DFT results

r²SCAN-D4/SMD//B3LYP-D4 predicts that the aqueous cleavage of the Si-H bond of Si(OSiH3)(SiH3)2-H (a cluster model of silicon's native oxide) by HF with H3O⁺ (3 further explicit waters, etchant at 1 mol/L, its parts already together, associative path) (remark: this method missed its lab check) has a Gibbs energy change ΔG for forming the prereaction complex from the separated reactants at 25 °C of 34.7 kJ mol⁻¹, a Gibbs activation energy ΔG‡ of TS1 measured from the separate reactants (2 H transfers with formation of the Si-F bond, 25 °C) of 61.8 kJ mol⁻¹, a Gibbs free energy at 25 °C of adduct intermediate Int1 referenced to the infinitely separated reactants of 57.5 kJ mol⁻¹, a relative Gibbs energy of TS2 (hydrogen transfer, 25 °C, separated reactants as zero) of 62.3 kJ mol⁻¹, a Gibbs energy ΔG of the 2nd intermediate (addition complex) relative to the infinitely separated reactants at 25 °C of 59.4 kJ mol⁻¹ and a Gibbs free energy of TS3 relative to separated reactants (Si–H cleavage and H transfer, 25 °C) of 70.8 kJ mol⁻¹.
ωB97M-V/SMD//B3LYP-D4 predicts that OH⁻-mediated scission of the Si–Sb bond in Si(OH)₃–SbH₂ in water (Si:Sb cluster model) (3 further explicit waters, etchant at 1 mol/L, associative path) (remark: this method missed its lab check) has a Gibbs energy change ΔG for forming the prereaction complex from the separated reactants at 25 °C of -13.5 kJ mol⁻¹, a first transition-state free energy referenced to the reactants at infinite separation (silicon–oxygen bond formation, 25 °C) of 37.7 kJ mol⁻¹, a Gibbs free energy at 25 °C of adduct intermediate Int1 referenced to the infinitely separated reactants of -2.3 kJ mol⁻¹, a relative Gibbs energy ΔG of INT2 (bond cleaved, incoming group bound to the central atom, 25 °C, separated reactants as zero) of -70.4 kJ mol⁻¹, a Gibbs free energy change at 25 °C from the isolated reactants to the third transition state (transfer of hydrogen) of -31.8 kJ mol⁻¹ and a product-complex free energy at 25 °C, referenced to the free reactants of -91.7 kJ mol⁻¹.
ωB97M-V/C-PCM//B3LYP-D4 gives the aqueous cleavage of the Ti-O bond of Ti(OH)3-OTi(OH)3 (a cluster model of TiO2) by F⁻ (4 further explicit waters, etchant at 1 mol/L, a path on which the metal first binds the new group) (remark: this method missed its lab check; includes the metal's uptake of water; the metal may hold too few waters; forms with a further bridge, which can be much lower, were left out) a Gibbs energy change ΔG for forming the prereaction complex from the separated reactants at 25 °C of -2.8 kJ mol⁻¹, a first transition-state free energy referenced to the reactants at infinite separation (titanium–fluorine bond formation, 25 °C) of -10.4 kJ mol⁻¹, a relative free energy of the pre-cleavage intermediate carrying a new non-aqua ligand on the metal (25 °C, sum of isolated reactants set to zero) of -35.5 kJ mol⁻¹, a G_rel(TS2) at 25 °C (Ti–O bond rupture, isolated reactants = 0) of 5.7 kJ mol⁻¹ and a product-complex free energy at 25 °C, referenced to the free reactants of -8.5 kJ mol⁻¹.
ωB97M-V/C-PCM//B3LYP-D4 predicts that the reaction of Si(NH₂)(OH)₂-N(SiH₃)₂ (Si3N4 cluster model) with two HF in water to break the Si–N bond (3 further explicit waters, etchant at 1 mol/L, its parts already together, associative path) (remark: this method missed its lab check) has a Gibbs energy change ΔG for forming the prereaction complex from the separated reactants at 25 °C of -5.0 kJ mol⁻¹, a first transition-state free energy referenced to the reactants at infinite separation (silicon–fluorine bond formation, 25 °C) of 15.4 kJ mol⁻¹, a Gibbs free energy at 25 °C of adduct intermediate Int1 referenced to the infinitely separated reactants of -21.1 kJ mol⁻¹, a Gibbs free energy of TS2 (Si–F bond formation with H transfer) relative to the separated reactants at 25 °C of 9.6 kJ mol⁻¹, a Gibbs energy ΔG of the 2nd intermediate (addition complex) relative to the infinitely separated reactants at 25 °C of -5.4 kJ mol⁻¹ and a ΔG(separated reactants → TS3) at 25 °C with 2 H transfers in TS3 of -0.5 kJ mol⁻¹.
r²SCAN-D4/SMD//B3LYP-D4 gives the wet-etch step in which HF in water breaks the Si–Si bond of the SiH₃-SiH₃ model of silicon (6 further explicit waters, etchant at 1 mol/L, associative path) (remark: this method missed its lab check) a Gibbs energy change ΔG for forming the prereaction complex from the separated reactants at 25 °C of 29.6 kJ mol⁻¹, a first transition-state free energy referenced to the reactants at infinite separation (silicon–fluorine bond formation, 25 °C) of 78.7 kJ mol⁻¹, a relative Gibbs energy of the intermediate adduct (25 °C, separated reactants taken as zero) of 67.0 kJ mol⁻¹, a free energy of the second transition state (Si–Si bond breaking, 2 hydrogen transfers) with respect to the isolated reactants at 25 °C of 96.3 kJ mol⁻¹ and a product-complex free energy at 25 °C, referenced to the free reactants of -41.2 kJ mol⁻¹.
ωB97M-V/SMD//B3LYP-D4 gives the aqueous cleavage of the Sn-O bond of Sn(OH)-OSnOH (a cluster model of SnO) by F⁻ (3 further explicit waters, etchant at 1 mol/L, a path on which the metal first binds the new group) (remark: this method missed its lab check; includes the metal's uptake of water; the metal may hold too few waters; forms with a further bridge, which can be much lower, were left out) a Gibbs energy change ΔG for forming the prereaction complex from the separated reactants at 25 °C of -53.1 kJ mol⁻¹, a first transition-state free energy referenced to the reactants at infinite separation (tin–fluorine bond formation, 25 °C) of -32.1 kJ mol⁻¹, a relative free energy of the pre-cleavage intermediate carrying a new non-aqua ligand on the metal (25 °C, sum of isolated reactants set to zero) of -79.4 kJ mol⁻¹, a G_rel(TS2) at 25 °C (Sn–O bond rupture, isolated reactants = 0) of -49.2 kJ mol⁻¹ and a product-complex free energy at 25 °C, referenced to the free reactants of -56.3 kJ mol⁻¹.
PBE0-D3(BJ)/SMD//B3LYP-D4 predicts that the oxidation of the Si-Si bond of SiF-Si by H₂O₂ with NH₃ in water, at a corner of a ten-atom silicon cage capped with H as on a (111) face (cluster model) (3 further explicit waters, etchant at 1 mol/L, its parts already together, multistep oxidation) (remark: this method missed its lab check) has a Gibbs energy change ΔG for forming the prereaction complex from the separated reactants at 25 °C of 24.9 kJ mol⁻¹, a Gibbs free energy of the first transition state (Si-O bond formation and H transfer) relative to the separated reactants at 25 °C of 39.1 kJ mol⁻¹, a relative Gibbs energy of the intermediate adduct (25 °C, separated reactants taken as zero) of 29.3 kJ mol⁻¹, a TS2 free energy relative to the sum of the isolated reactants (Si-O forms as Si-Si and O-O break with H transfer, T = 25 °C) of 26.6 kJ mol⁻¹ and a product-complex free energy at 25 °C, referenced to the free reactants of -459.6 kJ mol⁻¹.
ωB97M-V/C-PCM//B3LYP-D4 predicts that Si-Cl hydrolysis of Si(SiH₃)₃-Cl by H2O (halogen-etched Si cluster model, aqueous) (2 further explicit waters, in pure water, associative path) (remark: this method missed its lab check) has a Gibbs energy change ΔG for forming the prereaction complex from the separated reactants at 25 °C of 25.1 kJ mol⁻¹, a relative Gibbs energy of the intermediate adduct (25 °C, separated reactants taken as zero) of 16.9 kJ mol⁻¹, a Gibbs free energy of TS2 (Si–Cl bond cleavage with H transfer) relative to the separated reactants at 25 °C of 32.8 kJ mol⁻¹ and a product-complex free energy at 25 °C, referenced to the free reactants of 26.9 kJ mol⁻¹.
PBE0-D3(BJ)/SMD//B3LYP-D4 gives the aqueous cleavage of the Si-Si bond of SiF3-SiH2F (a cluster model of silicon) by water (3 further explicit waters, in pure water, associative path) (remark: this method missed its lab check) a Gibbs energy change ΔG for forming the prereaction complex from the separated reactants at 25 °C of 4.5 kJ mol⁻¹, a Gibbs free energy of the first transition state (Si-O bond formation and H transfer) relative to the separated reactants at 25 °C of 46.8 kJ mol⁻¹, a relative Gibbs energy of the intermediate adduct (25 °C, separated reactants taken as zero) of 0.9 kJ mol⁻¹, a free energy of the second transition state (Si–Si bond breaking, 3 hydrogen transfers) with respect to the isolated reactants at 25 °C of 82.8 kJ mol⁻¹ and a product-complex free energy at 25 °C, referenced to the free reactants of -91.9 kJ mol⁻¹.
r²SCAN-D4/SMD//B3LYP-D4 gives the aqueous cleavage of the Si-O bond of Si(CH3)2(OH)-OSi(OH)3 (a cluster model of a low-k organosilicate) by HF with H3PO4 (3 further explicit waters, etchant at 1 mol/L, its parts already together, associative path) (remark: this method missed its lab check) a Gibbs energy change ΔG for forming the prereaction complex from the separated reactants at 25 °C of 1.0 kJ mol⁻¹, a Gibbs activation energy ΔG‡ of TS1 measured from the separate reactants (3 H transfers with formation of the Si-F bond, 25 °C) of 71.3 kJ mol⁻¹, a Gibbs free energy at 25 °C of adduct intermediate Int1 referenced to the infinitely separated reactants of 47.8 kJ mol⁻¹, a Gibbs energy ΔG of the 2nd intermediate (addition complex) relative to the infinitely separated reactants at 25 °C of 62.8 kJ mol⁻¹ and a product-complex free energy at 25 °C, referenced to the free reactants of -8.9 kJ mol⁻¹.
ωB97M-V/C-PCM//B3LYP-D4 predicts that F⁻-induced Sc–N bond scission in the ScN model cluster Sc(OH)F(H₂O)-NHSc(OH)₂(H₂O) in water (3 further explicit waters, etchant at 1 mol/L, a path on which the metal first binds the new group) (remark: this method missed its lab check; includes the metal's uptake of water; the metal may hold too few waters; forms with a further bridge, which can be much lower, were left out) has a Gibbs energy change ΔG for forming the prereaction complex from the separated reactants at 25 °C of -88.9 kJ mol⁻¹, a first transition-state free energy referenced to the reactants at infinite separation (scandium–fluorine bond formation, 25 °C) of -59.3 kJ mol⁻¹, a relative free energy of the pre-cleavage intermediate carrying a new non-aqua ligand on the metal (25 °C, sum of isolated reactants set to zero) of -123.4 kJ mol⁻¹, a Gibbs free energy of TS2 (Sc–N bond cleavage with H transfer) relative to the separated reactants at 25 °C of -71.4 kJ mol⁻¹ and a product-complex free energy at 25 °C, referenced to the free reactants of -182.6 kJ mol⁻¹.
r²SCAN-D4/SMD//B3LYP-D4 predicts that hydrolysis of Si(OH)₃–GeH₃ (a cluster mimicking SiGe) at the Si–Ge bond promoted by NH₃(aq) (3 further explicit waters, etchant at 1 mol/L, associative path) (remark: this method missed its lab check) has a Gibbs energy change ΔG for forming the prereaction complex from the separated reactants at 25 °C of 1.9 kJ mol⁻¹, a first transition-state free energy referenced to the reactants at infinite separation (silicon–oxygen bond formation, 25 °C) of 57.0 kJ mol⁻¹, a Gibbs free energy at 25 °C of adduct intermediate Int1 referenced to the infinitely separated reactants of 46.6 kJ mol⁻¹, a Gibbs energy ΔG of the 2nd intermediate (addition complex) relative to the infinitely separated reactants at 25 °C of 37.0 kJ mol⁻¹, a G_rel of intermediate 3 (bond cleaved, new substituent on the central atom, 25 °C, zero at isolated reactants) of -10.6 kJ mol⁻¹ and a free energy of the H-transfer transition state TS4 relative to the isolated reactants at 25 °C of -8.6 kJ mol⁻¹.
r²SCAN-D4/SMD//B3LYP-D4 gives hydrolysis of Si(GeH₃)₂(OH)–GeH₃ (a cluster mimicking SiGe) at the Si–Ge bond promoted by NH₃(aq) (3 further explicit waters, etchant at 1 mol/L, direct path with no adduct) (remark: this method missed its lab check) a Gibbs energy change ΔG for forming the prereaction complex from the separated reactants at 25 °C of 3.5 kJ mol⁻¹, a ΔG‡(TS1) from separated reactants for Si–O formation, Si–Ge cleavage and H transfer at 25 °C of 44.4 kJ mol⁻¹, a ΔG of the intermediate vs. separated reactants (bond broken, new group bound to the center, 25 °C) of 13.3 kJ mol⁻¹, a relative Gibbs energy of TS2 (hydrogen transfer, 25 °C, separated reactants as zero) of 14.0 kJ mol⁻¹ and a product-complex free energy at 25 °C, referenced to the free reactants of -65.3 kJ mol⁻¹.
ωB97M-V/C-PCM//B3LYP-D4 gives the aqueous cleavage of the Si-Si bond of Si(OH)3-Si(OH)3 (a cluster model of silicon) by OH⁻ (3 further explicit waters, etchant at 1 mol/L, associative path) (remark: this method missed its lab check) a Gibbs energy change ΔG for forming the prereaction complex from the separated reactants at 25 °C of -25.3 kJ mol⁻¹, a first transition-state free energy referenced to the reactants at infinite separation (silicon–oxygen bond formation, 25 °C) of 9.8 kJ mol⁻¹, a Gibbs free energy at 25 °C of adduct intermediate Int1 referenced to the infinitely separated reactants of -4.7 kJ mol⁻¹, a ΔG(TS2, Si–Si cleavage) vs. separated reactants at 25 °C of 20.2 kJ mol⁻¹, a relative Gibbs energy ΔG of INT2 (bond cleaved, incoming group bound to the central atom, 25 °C, separated reactants as zero) of -29.2 kJ mol⁻¹ and a ΔG(separated reactants → TS3) at 25 °C with 2 H transfers in TS3 of -13.5 kJ mol⁻¹.
PBE0-D3(BJ)/SMD//B3LYP-D4 gives Ti–O bond cleavage in TiF₃-OTi(OH)₃ (a cluster model of TiO₂) by HCl in aqueous solution (3 further explicit waters, etchant at 1 mol/L, its parts already together, a path on which the metal first binds the new group) (remark: this method missed its lab check; includes the metal's uptake of water; the metal may hold too few waters; forms with a further bridge, which can be much lower, were left out) a Gibbs energy change ΔG for forming the prereaction complex from the separated reactants at 25 °C of -35.5 kJ mol⁻¹, a first transition-state free energy referenced to the reactants at infinite separation (titanium–chlorine bond formation, 25 °C) of -9.2 kJ mol⁻¹, a free energy of intermediate 1 (bond not yet cleaved, new ligand other than water bound to the metal) at 25 °C with respect to the separated reactants of -37.5 kJ mol⁻¹, a relative Gibbs energy of TS2 (hydrogen transfer, 25 °C, separated reactants as zero) of -2.0 kJ mol⁻¹ and a free energy of the third transition state (Ti-O bond breaking) with respect to the isolated reactants at 25 °C of 20.5 kJ mol⁻¹.
LC-ωPBE-D3(BJ)/SMD//B3LYP-D4 gives the aqueous cleavage of the Ga-N bond of Ga(OH)F(H2O)-NHGa(OH)2(H2O) (a cluster model of GaN) by OH⁻ (3 further explicit waters, etchant at 1 mol/L, hydrolysis) (remark: this method missed its lab check; includes the metal's uptake of water; the metal may hold too few waters; forms with a further bridge, which can be much lower, were left out) a Gibbs energy change ΔG for forming the prereaction complex from the separated reactants at 25 °C of -42.3 kJ mol⁻¹, a free energy change from the separate reactants to the Ga-N bond-breaking transition state at 25 °C of 15.9 kJ mol⁻¹ and a product-complex free energy at 25 °C, referenced to the free reactants of -50.7 kJ mol⁻¹.